DFT results

DFT-PBEsol run on Ga4Pd3Pt in R3, No. 146, neutral vacant Pt site (Va_Pt), supercell size: 32 atoms finished: D(E) averaged from about 0.4 eV below to about 0.4 eV above EF = 0.289 states/eV per atom
DFT-PBEsol run on YCoGe in P4/nmm, neutral Co-on-Y antisite, 24-atom cell finished: D(E) averaged from about 0.4 eV below to about 0.4 eV above EF = 0.885 states/eV per atom, spin polarization P close to the Fermi level = -11.79 %, total spin moment ms of the cell = 0.156 μB, maximum local spin moment = 1.340 μB